Computed values

InS3Sc3Se3 [R3]
functional: DFT (r2SCAN)
formation energy: -1.69 eV/atom

BSnTaZr [P3m1]
functional: DFT-PBEsol
formation energy: -0.56 eV/atom

InGaAs2 [P3m1]
functional: DFT (LDA)
formation energy: -0.23 eV/atom

MoN2Ta [Pmm2], Pmm2 ordering, 17% unlike pairs
functional: DFT-PBEsol
formation energy: -0.91 eV/atom

Be4CdTe5 [P3m1]
functional: DFT-PBEsol
formation energy: -0.29 eV/atom

Au4FeMnPd3 [P-1], P-1 ordering, 67% unlike pairs
functional: DFT (r2SCAN)
formation energy: -0.20 eV/atom

Cu3TaZr2 [P4/mmm]
functional: PET-OMat-S (machine-learned potential)
formation energy: -0.01 eV/atom

PbHg2Zn3Se6 [Pmm2]
functional: vdW-DF-cx
remark: doubtful: it includes the strain energy of another functional's geometry
formation energy: -0.40 eV/atom

Ca4HgSn2 [R-3m]
functional: MS1
remark: doubtful: it includes the strain energy of another functional's geometry
formation energy: -0.67 eV/atom

platinum(II) sulfide [F-43m]
functional: RPA@r2SCAN
formation energy: 0.13 eV/atom
lab value: PtS (cooperite, P42/mmc): formation enthalpy -81.6 kJ/mol

D019 SnV3
functional: DFT (r2SCAN)
formation energy: -0.06 eV/atom
lab value: SnV3 (cubic, Pm-3n): formation enthalpy -66.9 kJ/mol (298 K)

Hg2Mg4Pd [R-3m]
functional: WC
remark: doubtful: it includes the strain energy of another functional's geometry
formation energy: -0.39 eV/atom

In5GaP4Sb2 [Pmm2]
functional: PBEsol+D3(BJ)
remark: doubtful: it includes the strain energy of another functional's geometry
formation energy: -0.07 eV/atom

Ca4Ni4Pb [C2/m]
functional: DFT (LDA)
remark: doubtful: it includes the strain energy of another functional's geometry
formation energy: -0.14 eV/atom

FeAu3Cu [C2/c]
functional: DFT-PBEsol
formation energy: 0.08 eV/atom

GaMg4Pb [Fd-3m]
functional: DFT-PBEsol
formation energy: -0.08 eV/atom

LaMnRuSi2 [I-4m2]
functional: DFT-PBEsol
formation energy: -0.73 eV/atom

Cs2GeMgS4 [I-42m]
functional: DFT (r2SCAN)
formation energy: -1.21 eV/atom

In2GaAlAs4 [R3m]
functional: DFT (LDA)
remark: doubtful: it includes the strain energy of another functional's geometry
formation energy: -0.29 eV/atom

Au3MoNi [C2/c]
functional: DFT-PBEsol
formation energy: 0.20 eV/atom

CoPt4Ni8 [C2/m]
functional: optPBE-vdW
remark: doubtful: it includes the strain energy of another functional's geometry
formation energy: -0.04 eV/atom

AlCuPtSc [F-43m]
functional: hybrid DFT (HSE06)
formation energy: -0.92 eV/atom

germanium disulfide [P63/mmc]
functional: HSE06+D3(BJ)
remark: doubtful: it includes the strain energy of another functional's geometry
formation energy: 0.03 eV/atom
lab value: GeS2 (phase not stated): formation enthalpy -125.4 kJ/mol (298 K)

AuBaBi [P63/mmc]
functional: PET-OMAD-S (machine-learned potential)
formation energy: -0.77 eV/atom